Simulation summary

According to a collision-limit estimate on ωB97M-V//PBE0-D3(BJ) with Lindemann falloff, the gas-phase reaction CH3CH(CH3)NCHCHNH → CH3CHNCHCHNH + CH3 (remark: not checked against measurements) has a log10 of the upper limit to the rate constant in s⁻¹ at 300 °C in 100 Pa of N2 of -8.1.
According to ωB97M-V/SMD//B3LYP-D4, the aqueous cleavage of the Si-N bond of Si(NH2)2-NH in the ring Si(NH2)2NH(SiH2NH)2 (a cluster model of silicon nitride) by HF (3 further explicit waters, etchant at 1 mol/L, associative path) (remark: this method missed its lab check) has a ΔGRC relative to isolated reactants (T = 25 °C) of -1.4 kJ mol⁻¹, a G_rel of the 1st TS (forming Si–F bond, 25 °C, zero at separated reactants) of 21.4 kJ mol⁻¹, a ΔG(INT1, adduct) at 25 °C relative to separated reactants of -27.3 kJ mol⁻¹, a ΔG of the second intermediate vs. separated reactants (adduct, 25 °C) of 14.9 kJ mol⁻¹, a free energy of the H-transfer transition state TS3 relative to the isolated reactants at 25 °C of 18.7 kJ mol⁻¹ and a relative free energy ΔG of the adduct INT3 at 25 °C with the separated reactants as reference of -7.6 kJ mol⁻¹.
According to LAK with a full core hole on r2SCAN geometries, an O atom (neighbours Ga at 1.88 Å (which has 4 O), In at 2.14 Å (5 O), In at 2.19 Å (5 O)) in low-density amorphous structure of InGaZnO4 at 4.75 grams per cubic centimetre (no defects, quench #4, broadening = 1 eV, energy calibrated to expt. ZnO peak) (remark: such values missed their lab check; a learned potential made the glass) has a rising-edge energy at 0.25 Mb in the O K-edge absorption spectrum of 531.56 eV, an O K-edge XAS intensity-weighted average energy (IWAE, 528–548 eV) of 538.29 eV, a position of the 1st of 5 absorption peaks at the O K edge of 534.0 eV, a hν at the 2nd of 5 O K-edge absorption maxima of 536.3 eV, an O K-edge XAS peak energy E_peak (3rd of 5) of 538.7 eV and an E_peak (O K-edge XAS, peak 4 of 5) of 540.8 eV.
According to DFT (r2SCAN), wurtzite AlN with Si on 6.25% of the cation sites and compensating vacancies on 2.08% of the cation sites (stress-free, one quasi-random Al44Si3N48 cell, lowest unconstrained path found for polarization reversal in 48 formula units) (remark: not checked against measurements) has a transition-state energy for polarization switching, relative to the initial polar state of 66.6 meV per formula unit.